When gaseous MnEt(CO)3 (name: tricarbonyl(ethyl)manganese) is calculated with ωB97M-V//ωB97X-D3(BJ) (remark: not checked against measurements), the adiabatic electron affinity is 1.33 eV.
We ran r2SCAN-D4//ωB97X-D3(BJ) on gaseous WFCl (name: chlorofluorotungsten) (remark: not checked against measurements; a ground state's spin is unsure; this method's vertical and adiabatic electronic energies are in an impossible order, so at least one is poor) and found that its adiabatic electron affinity is 1.65 eV and its anion vertical detachment energy is 1.62 eV.
We ran ωB97M-V//ωB97X-D3(BJ) on gaseous CoCp(C4H6) (name: (butadiene)(cyclopentadienyl)cobalt) (remark: not checked against measurements; the double hybrid and the other functionals disagree; a ground state's spin is unsure) and found that its adiabatic electron affinity (the anion is rearranged) is 0.29 eV.
When gaseous MoCl3(thf)2 (name: trichlorobis(tetrahydrofuran)molybdenum) is calculated with ωB97M-V//ωB97X-D3(BJ) (remark: not checked against measurements), the adiabatic electron affinity is 1.51 eV.
We ran B2GP-PLYP-D3(BJ)//ωB97X-D3(BJ) on gaseous Ni(vtms)(CO)3 (name: tricarbonyl(vinyltrimethylsilane)nickel) (remark: not checked against measurements; the double hybrid and the other functionals disagree; spin-contaminated) and found that its adiabatic electron affinity (the anion is rearranged) is -0.60 eV and its anion vertical detachment energy (the anion is rearranged) is 0.46 eV.
We ran B2GP-PLYP-D3(BJ)//ωB97X-D3(BJ) on gaseous As(NEtMe)2(OH) (name: bis(ethylmethylamino)(hydroxy)arsine) (remark: not checked against measurements; the ion is at best metastable) and found that its adiabatic electron affinity is -0.66 eV and its anion vertical detachment energy is 1.05 eV.
When gaseous S(OtBu) (name: (tert-butoxo)sulfur) is calculated with ωB97M-V//ωB97X-D3(BJ) (remark: not checked against measurements), the adiabatic electron affinity is 1.61 eV.
We ran B2GP-PLYP-D3(BJ)//ωB97X-D3(BJ) on gaseous SbH(NEtMe)2 (name: bis(ethylmethylamido)hydridoantimony) (remark: not checked against measurements; the ion is at best metastable) and found that its adiabatic electron affinity is -0.01 eV and its anion vertical detachment energy is 1.14 eV.
We ran PBE0-D3(BJ)//ωB97X-D3(BJ) on gaseous TaO2 (name: tantalum dioxide) (remark: lacks much of the ion's spin-orbit lowering) and found that its adiabatic electron affinity is 2.06 eV.